crystal, space group, system, method, remark, surface energy [J/m²]
(101̄3)-oriented Cr₂S₃ surface, "P3̄1c, #163", -, DFT-r2SCAN, may be polar, 1.0
(101̄)-oriented Mn₃Au₁₁ surface, "C2/m, #12", -, DFT-r2SCAN, -, 1.2
(101)-oriented HfWSi surface, "Pnma, #62", -, r2SCAN+rVV10, -, 2.8
(112̄3)-oriented Ca₄Se₃S surface, "R3m, #160", -, r2SCAN+rVV10, -, 0.7
(210)-oriented Ca₃Au₂Bi surface, "Pnma, #62", -, r2SCAN+rVV10, -, 0.8
(110)-oriented Mg₂(BO₃)F surface, "Pnma, #62", -, DFT-r2SCAN, -, 1.0
Zr3GaO, Cmcm, (132) surface, DFT-r2SCAN, -, 1.9
(100)-oriented Nd₃GdAl₄O₁₂ surface, "Pm, #6", -, DFT-r2SCAN, -, 1.8
(114)-oriented Tb₃Ga₈ surface, "C2/m, #12", -, DFT-r2SCAN, -, 0.9
(0001)-oriented Tl₃AsS₃ surface, "R3m, #160", -, r2SCAN+rVV10, -, 0.3
(310)-oriented antiperovskite Mg₃SbN surface, -, -, r2SCAN+rVV10, -, 1.2
chalcopyrite ZnGeP2, I-42d, (213) surface, r2SCAN+rVV10, -, 1.1
(110)-oriented Ti₃InB surface, "Pm3̄m, #221", -, DFT-r2SCAN, -, 2.4
(112̄0)-oriented NaGeSbTe₃ surface, "P3m1, #156", -, DFT-r2SCAN, -, 0.3
chalcopyrite ZnGeSb2, I-42d, (100) surface, r2SCAN+rVV10, -, 0.7
(101̄0)-oriented Lu₅In₃ surface, "P6₃/mcm, #193", -, DFT-r2SCAN, -, 1.2